Simulation summary

r²SCAN + Landauer transport run on S at the asymmetric grain boundary (Σ75, 52.2°, (3 -4 0)/(2 -11 10)) in face-centered cubic Cu, lowest arrangement found, 8.34 solute atoms per nm² (remark: this method missed its lab check on pure metals' clean boundaries; the solute changed the boundary's structure; a lower structure may exist) finished: additional specific resistance due to the solute = 1.341 fΩ m², AR = 1.54 fΩ m², average probability of electron reflection = 64.2 %, specific Landauer conductance (per unit area) = 0.4178 ×10¹⁵ S/m²